| formula | case | functional | remark | minimum single-hop migration barrier of H among metal sites, q = -1 [eV] |
|---|---|---|---|---|
| interstitial hydrogen in low-density amorphous InGaZnO4 (5.24 g/cm³) | averaged over 5 sites, each with 1 In neighbours | HSE06 | a learned potential made the glass; not checked against measurements; in r2SCAN it would probably ionise first at some sites | 0.73 |